* Cd3Se2Te (#164): DFT-LDA electronic density of states near the Fermi level (within about 0.2 eV) 0.275 states/eV per atom
* Ag2YB2C (#139): GGA-PBEsol electronic density of states near the Fermi level (within about 0.2 eV) 0.250 states/eV per atom, G_Hill 53.70 GPa, VRH Young's modulus 143.9 GPa, C11 210.1 GPa, C12 141.3 GPa, C13 93.41 GPa
* RuNi (R-3m): GGA-PBEsol electronic density of states near the Fermi level (within about 0.2 eV) 1.300 states/eV per atom, mean magnitude of the group velocity on the Fermi surface 3.739 10⁵ m/s, G_Hill 143.2 GPa, VRH Young's modulus 368.1 GPa, C11 506.4 GPa, C12 211.6 GPa
* L12 Ir3Ta (#221): LDA+SOC electronic density of states near the Fermi level (within about 0.2 eV) 0.390 states/eV per atom, mean magnitude of the group velocity on the Fermi surface 5.776 10⁵ m/s
* hexagonal niobium diboride, -1% biaxial strain parallel to (11-20): GGA-PBEsol electronic density of states near the Fermi level (within about 0.2 eV) 0.327 states/eV per atom, mean magnitude of the group velocity on the Fermi surface 8.369 10⁵ m/s, Drude plasma energy ħω_p averaged over directions 8.595 eV, (ρλ)_avg over directions 6.069 10⁻¹⁶ Ω m², energy relative to the unstrained structure 3.828 meV atom⁻¹, mean in-plane stress σ_∥ (positive = tensile) -6.875 GPa
* CsCl-type RuZr, pressure: 4 GPa: r2SCAN meta-GGA electronic density of states near the Fermi level (within about 0.2 eV) 0.257 states/eV per atom, mean magnitude of the group velocity on the Fermi surface 7.658 10⁵ m/s
* B2 PdCu (Pm-3m), +1.2% biaxial strain in the (001) plane: GGA-PBE (remark: doubtful) electronic density of states near the Fermi level (within about 0.2 eV) 0.684 states/eV per atom
* TiTaC2 (#160): r2SCAN meta-GGA electronic density of states near the Fermi level (within about 0.2 eV) 0.322 states/eV per atom, mean magnitude of the group velocity on the Fermi surface 5.242 10⁵ m/s
* W7Ti (P-4m2): GGA-PBEsol electronic density of states near the Fermi level (within about 0.2 eV) 0.657 states/eV per atom
* Heusler SnPt2Sc: vdW-DF-C09 electronic density of states near the Fermi level (within about 0.2 eV) 0.509 states/eV per atom, mean magnitude of the group velocity on the Fermi surface 6.490 10⁵ m/s
* rock-salt scandium monosulfide (#225), pressure: 4 GPa: DFT-LDA electronic density of states near the Fermi level (within about 0.2 eV) 0.459 states/eV per atom, mean magnitude of the group velocity on the Fermi surface 8.090 10⁵ m/s
* WC-type molybdenum phosphide, -0.8% strain applied along the [0001] axis: GGA-PBEsol electronic density of states near the Fermi level (within about 0.2 eV) 0.392 states/eV per atom, mean magnitude of the group velocity on the Fermi surface 6.202 10⁵ m/s, Drude plasma energy ħω_p averaged over directions 5.561 eV, ab-plane unscreened plasma frequency 5.289 eV, ħω_p,c 6.069 eV, (ρλ)_avg over directions 10.90 10⁻¹⁶ Ω m²
* α-tin, pressure: 6 GPa: GGA-PBE electronic density of states near the Fermi level (within about 0.2 eV) 0.028 states/eV per atom
* AlTi2N (#194): WC electronic density of states near the Fermi level (within about 0.2 eV) 0.464 states/eV per atom
* VTiC2 (#123): DFT-LDA electronic density of states near the Fermi level (within about 0.2 eV) 0.402 states/eV per atom, mean magnitude of the group velocity on the Fermi surface 4.490 10⁵ m/s
* B20 GaPt, cell parameters taken from PtAl: DFT-LDA electronic density of states near the Fermi level (within about 0.2 eV) 0.196 states/eV per atom